In3SbTe2 in Immm by derived from Eliashberg theory (on r2SCAN's linear response, with PBEsol's spin-orbit correction) => B_c(0 K) 2 mT